Simulation summary

* clean Si(100) p(2×2) with asymmetric dimers, etch step CHF3(g) → CHF2 (on 1 Si) + F (on 1 Si) (CHF3 breaking its C-F bond), periodic surface cell, 1.18 nm² in area: rev-vdW-DF2//r²SCAN+rVV10 (remark: not checked against measurements; its electronic state is in doubt) reaction energy relative to the separated reactants, at the most favorable site found -2.45 eV
* SiClN(CH3)2* → N(CH3)2* + SiCl* on the Si-terminated (10-11) surface of hexagonal MoSi2: harmonic transition-state theory on RPBE//rev-vdW-DF2 (remark: the surface itself rearranges) log₁₀ of the forward rate constant kf (s⁻¹) at 200 °C 9.6, log₁₀ of the forward rate constant kf (s⁻¹) at 300 °C 10.3, log₁₀ of the forward rate constant kf (s⁻¹) at 400 °C 10.7, common logarithm of the rate constant of the back reaction in s⁻¹ per site, at 300 °C and unit coverages 7.5